Formula & Symmetry & System & expt. & Method & Remark & Result \\
\hline
cubic ErScAuGa & No. 216 & - & - & PET-OMat-S (machine-learned potential) & - & G_Hill 20.99 GPa; Young's modulus (Voigt–Reuss–Hill average) 58.01 GPa; C11 105.0 GPa; C12 69.88 GPa; C44 23.64 GPa; Poisson's ratio (Voigt–Reuss–Hill average) 0.382 \\
trigonal TaSi7C4Ge4 & No. 156 & - & - & SevenNet-l3i5 (machine-learned potential) & - & G_Hill 16.85 GPa; Young's modulus (Voigt–Reuss–Hill average) 48.22 GPa; C11 155.7 GPa; C12 83.23 GPa; C13 99.73 GPa; C33 173.6 GPa \\
monoclinic InAlPBi & No. 6 & - & - & PET-OMAD-S+D3(BJ) (machine-learned potential) & - & G_Hill 19.42 GPa; Young's modulus (Voigt–Reuss–Hill average) 52.25 GPa; Poisson's ratio (Voigt–Reuss–Hill average) 0.345; speed of sound (longitudinal, polycrystalline) 3.756 km s⁻¹; v_t (polycrystal) 1.827 km s⁻¹; θ_D from elastic constants 203.1 K \\
orthorhombic Ga2Sb3P3As2 & No. 44 & - & - & PET-MAD-S 1.6 (machine-learned potential) & - & G_Hill 18.36 GPa; Young's modulus (Voigt–Reuss–Hill average) 45.75 GPa \\
CuPt-ordered Ga0.5Al0.5As & - & - & - & vdW-DF-C09 & - & G_Hill 39.96 GPa; Young's modulus (Voigt–Reuss–Hill average) 100.6 GPa; Poisson's ratio (Voigt–Reuss–Hill average) 0.259; Vickers hardness H_V from an empirical formula 6.035 GPa; speed of sound (longitudinal, polycrystalline) 5.286 km s⁻¹ \\
hexagonal TaNbCN & No. 174 & - & - & PET-OMat-S (machine-learned potential) & - & G_Hill 152.8 GPa; Young's modulus (Voigt–Reuss–Hill average) 386.7 GPa; C11 453.9 GPa; C12 201.0 GPa; C13 142.4 GPa; C33 598.9 GPa \\
SnPbS4 & I-4 & - & - & PET-OMAD-S (machine-learned potential) & - & G_Hill 8.40 GPa; Young's modulus (Voigt–Reuss–Hill average) 20.91 GPa; C11 20.87 GPa; C12 3.68 GPa; C13 16.60 GPa; C33 33.00 GPa \\
orthorhombic KAuTe5 & No. 72 & - & - & MACE-MPA-0+D3(BJ) (machine-learned potential) & doubtful: it relaxed to a cell whose proportions differ from the given one's by over 8% & G_Hill 7.17 GPa; Young's modulus (Voigt–Reuss–Hill average) 19.69 GPa; Poisson's ratio (Voigt–Reuss–Hill average) 0.373; speed of sound (longitudinal, polycrystalline) 2.338 km s⁻¹; v_t (polycrystal) 1.051 km s⁻¹; θ_D from elastic constants 111.2 K \\
cubic Ge3As4 & No. 215 & - & - & PBEsol+D3(BJ) & doubtful & G_Hill 22.09 GPa; Young's modulus (Voigt–Reuss–Hill average) 59.23 GPa; C11 84.42 GPa; C12 50.55 GPa; C44 26.40 GPa; Poisson's ratio (Voigt–Reuss–Hill average) 0.340 \\
antifluorite disodium selenide & - & - & - & LDA & - & G_Hill 16.64 GPa; Young's modulus (Voigt–Reuss–Hill average) 41.82 GPa; C11 50.39 GPa; C12 17.80 GPa; C44 16.87 GPa \\
monoclinic In4Al2P5As & No. 6 & - & - & PET-OMAD-S (machine-learned potential) & - & G_Hill 31.93 GPa; Young's modulus (Voigt–Reuss–Hill average) 82.85 GPa \\
monoclinic ordered Si0.5Ge0.5 & No. 8 & - & - & MACE-MPA-0 (machine-learned potential) & - & G_Hill 44.65 GPa; Young's modulus (Voigt–Reuss–Hill average) 112.5 GPa \\
trigonal ZnHgSeTe & No. 156 & using the CdHgSeTe cell parameters & - & PBE & doubtful & G_Hill 11.59 GPa; Young's modulus (Voigt–Reuss–Hill average) 29.98 GPa; C11 35.92 GPa; C12 20.43 GPa; C13 11.71 GPa; C33 59.56 GPa \\
trigonal Ti3V3Al2C4 & No. 156 & - & - & PET-OMAD-S (machine-learned potential) & - & G_Hill 123.2 GPa; Young's modulus (Voigt–Reuss–Hill average) 298.2 GPa; C11 327.7 GPa; C12 89.87 GPa; C13 101.0 GPa; C33 304.4 GPa \\
trigonal Hg4SSeTe2 & No. 156 & - & - & Stillinger-Weber (force field) & - & G_Hill 16.26 GPa; Young's modulus (Voigt–Reuss–Hill average) 43.91 GPa; C11 70.09 GPa; C12 38.84 GPa; C13 35.86 GPa; C33 77.35 GPa \\
In2O3 & R-3 & - & In2O3 (phase not stated): Young's modulus 160.03 GPa (film, 298 K, crystallised by plasma bombardment at -800 V bias, on glass, 30 nm indentation depth, nanoindentation) & r²SCAN+rVV10 & - & G_Hill 65.51 GPa; Young's modulus (Voigt–Reuss–Hill average) 170.7 GPa; C11 291.8 GPa; C12 133.5 GPa; C13 82.65 GPa \\
1T-SnSSe & - & - & - & optB88-vdW & - & G_Hill 19.07 GPa; Young's modulus (Voigt–Reuss–Hill average) 48.22 GPa; C11 102.5 GPa; C12 29.04 GPa; C13 17.69 GPa \\
rhombohedral Tl3SbTe3 & No. 160 & - & - & MACE-MPA-0 (machine-learned potential) & doubtful: it relaxed to a cell whose proportions differ from the given one's by over 8% & G_Hill 4.72 GPa; Young's modulus (Voigt–Reuss–Hill average) 12.65 GPa; C11 18.91 GPa; C12 8.80 GPa; C13 10.62 GPa; C33 21.72 GPa \\
hexagonal TaNb2N3 & No. 187 & - & - & PBE & - & G_Hill 222.1 GPa; Young's modulus (Voigt–Reuss–Hill average) 541.6 GPa; C11 587.6 GPa; C12 203.7 GPa; C13 135.5 GPa; C33 776.0 GPa \\
cubic HfNiPb & No. 216 & - & - & PBE & - & G_Hill 64.83 GPa; Young's modulus (Voigt–Reuss–Hill average) 163.6 GPa; C11 210.6 GPa; C12 66.44 GPa; C44 60.40 GPa \\
tetragonal NaHgP & No. 129 & - & - & MACE-MPA-0 (machine-learned potential) & - & G_Hill 5.11 GPa; Young's modulus (Voigt–Reuss–Hill average) 14.70 GPa; C11 40.35 GPa; C12 37.95 GPa; C13 36.30 GPa; C33 62.05 GPa \\
trigonal MgHgSeTe & No. 156 & - & - & PBEsol & - & G_Hill 12.03 GPa; Young's modulus (Voigt–Reuss–Hill average) 33.01 GPa; C11 59.01 GPa; C12 36.38 GPa; C13 30.93 GPa; C33 71.28 GPa \\
CdMnSSe & Cm & - & - & PET-OMat-S (machine-learned potential) & doubtful & G_Hill 13.99 GPa; Young's modulus (Voigt–Reuss–Hill average) 38.39 GPa; Poisson's ratio (Voigt–Reuss–Hill average) 0.372; speed of sound (longitudinal, polycrystalline) 3.931 km s⁻¹; v_t (polycrystal) 1.772 km s⁻¹; θ_D from elastic constants 201.0 K \\
Sc2GaAlO6 & Cm & - & - & SevenNet-0+D3(BJ) (machine-learned potential) & - & G_Hill 66.47 GPa; Young's modulus (Voigt–Reuss–Hill average) 175.1 GPa; Poisson's ratio (Voigt–Reuss–Hill average) 0.317; speed of sound (longitudinal, polycrystalline) 7.647 km s⁻¹; v_t (polycrystal) 3.956 km s⁻¹; θ_D from elastic constants 592.0 K \\